Computed values

Q: What does r²SCAN give for Lu_Ru^× in LuRu2Si2 (I4/mmm) (25-site supercell, all Δμ = 0 relative to the elemental phases) (remark: doubtful: it includes the strain energy of another functional's geometry)?
A: The defect formation enthalpy ΔHf is 2.63 eV.

Task: estimate the PBE result for V_S^× in ordered CdS0.5Se0.5 (R-3m) (28-site supercell, all Δμ = 0 relative to the elemental phases).
Answer: defect formation enthalpy ΔHf 1.59 eV

Q: What does PBEsol give for V_Si^× (site 1 of 4) in TiTaSi4 (Amm2) (30-site supercell, all Δμ = 0 relative to the elemental phases)?
A: The defect formation enthalpy ΔHf is -0.22 eV.

Task: estimate the r²SCAN result for N_i^× in tetraindium tritelluride (In4Te3) (R-3m) (supercell size: 28 atoms, chemical potential limit: Te-rich) (remark: doubtful).
Answer: defect formation enthalpy ΔHf 1.06 eV

Task: estimate the optB86b-vdW result for S_i^× in orthorhombic indium monosulfide (supercell size: 32 atoms, chemical potential limit: In-rich) (remark: doubtful: it includes the strain energy of another functional's geometry).
Answer: defect formation enthalpy ΔHf 2.36 eV

Task: estimate the PBEsol result for V_S^× (site 3 of 3) in Zr2Sn2S5Se3 (Cm) (24-site supercell, all Δμ = 0 relative to the elemental phases) (remark: doubtful).
Answer: defect formation enthalpy ΔHf 1.24 eV

Q: What does LDA give for a neutral Ti-on-Sn antisite in TiSnS4 (I-4) (30-atom cell, from the pure elements)?
A: The defect formation enthalpy ΔHf is -2.29 eV.

Q: What does LDA give for a neutral Zn vacancy in rock-salt ZnO (Fm-3m) (32-atom cell, Zn-rich) (remark: doubtful: it includes the strain energy of another functional's geometry)?
A: The defect formation enthalpy ΔHf is 3.90 eV.

Task: estimate the SevenNet-l3i5 (machine-learned potential) result for a neutral Li-on-Na antisite in NaLiY2O4 (P21) (32-atom cell, from the pure elements).
Answer: defect formation enthalpy ΔHf -0.55 eV

Task: estimate the PET-OMat-S (machine-learned potential) result for Ni_Si^× in TiNiSi2 (P4/mmm) (32-site supercell, all Δμ = 0 relative to the elemental phases).
Answer: defect formation enthalpy ΔHf -0.78 eV

Task: estimate the PBE+D3(BJ) result for a neutral S-on-Te antisite in HfSTe (P3m1) (27-atom cell, from the pure elements).
Answer: defect formation enthalpy ΔHf -1.28 eV

Task: estimate the MACE-MPA-0 (machine-learned potential) result for As_Al^× in In2AlPAs2 (Cm) (30-site supercell, all Δμ = 0 relative to the elemental phases).
Answer: defect formation enthalpy ΔHf 1.93 eV

Task: estimate the SevenNet-l3i5+D3(BJ) (machine-learned potential) result for V_Zn^× in ordered Mg0.5Zn0.5O (P-4m2) (32-site supercell, all Δμ = 0 relative to the elemental phases).
Answer: defect formation enthalpy ΔHf 5.86 eV

Task: estimate the LDA result for Pt_i^× in ZrMoPt4Si6 (Pm) (24-site supercell, all Δμ = 0 relative to the elemental phases) (remark: doubtful: it includes the strain energy of another functional's geometry).
Answer: defect formation enthalpy ΔHf 1.29 eV

Task: estimate the r²SCAN result for a neutral Sc vacancy (site 2 of 3) in InScN2 (Cm) (36-atom cell, from the pure elements).
Answer: defect formation enthalpy ΔHf 10.38 eV

Task: estimate the PBE result for V_Nb^× in ZrNbF6 (Fm-3m) (32-site supercell, all Δμ = 0 relative to the elemental phases).
Answer: defect formation enthalpy ΔHf -2.39 eV